First-principles data

| Compound | System | Functional | Remark | Result |
|---|---|---|---|---|
| gas-phase reaction BMe2(OEt) → BMe2 + OEt | - | a collision-limit estimate on ωB97M-V//PBE0-D3(BJ) | not checked against measurements | log₁₀ of the upper-bound high-pressure-limit rate coefficient in s⁻¹ at 200 °C -42.7; log₁₀ of the upper-bound high-pressure-limit rate coefficient in s⁻¹ at 300 °C -31.7; log₁₀ of the upper-bound high-pressure-limit rate coefficient in s⁻¹ at 400 °C -23.9 |
| second transition state in the aqueous cleavage of the Si-C bond of SiF3-CH3 (a cluster model of a low-k organosilicate) by H3PO4 | 3 further explicit waters, etchant at 1 mol/L, associative path; at this point: Si-O forms, Si-C breaks and H transfer | B3LYP-D4/C-PCM | - | length of the Si–C bond to the leaving group 2.036 Å; imaginary frequency magnitude 1038 1/cm; length of the forming Si–O bond 3.099 Å; angle of the bond being formed to the leaving-group bond 58 degrees |
| aqueous oxidation of the Si-Si bond of SiH2(OH)-SiH2BH3⁻ (a cluster model of boron-doped silicon) by HO2⁻ | extra explicit H2O: 3, etchant: 1 mol/L, reaction type: multistep oxidation | r2SCAN-D4/SMD//B3LYP-D4 | this method missed its lab check; continuum solvation is poor at so high a charge | G_rel of the reactant complex (RC) at 25 °C, with the infinitely separated reactants set to zero -2.0 kJ mol⁻¹; relative Gibbs energy of TS1 (Si-O formation, 25 °C, separated reactants taken as zero) 30.3 kJ mol⁻¹; free energy of the adduct intermediate relative to the isolated reactants at 25 °C 19.2 kJ mol⁻¹; G_rel of TS2 (Si–O formation + Si–Si scission + O–O scission + H transfer, 25 °C, zero at isolated reactants) 10.6 kJ mol⁻¹; Gibbs free energy change from the separated reactants to the product complex at 25 °C -520.2 kJ mol⁻¹ |
| amorphous Ta2O5 surface with an OH density of 4.7 nm⁻² | reaction O-H* + MoCl5 → O-MoCl4* + HCl, at a gas pressure of 10 Pa, in a 1.27 nm² simulation cell | transition-state theory on optB88-vdW//r2SCAN+rVV10 | r2SCAN+rVV10 missed its lab check on sticking probabilities; a higher saddle may lie on the way; one patch of a glass that a learned potential made; other bonds change too; the slab has a lower form; with estimated vibrations | decadic logarithm of the reverse reaction rate constant, k in s⁻¹, at 250 °C 11.8; log10 of the reaction probability per surface collision at 250 °C 0.0 |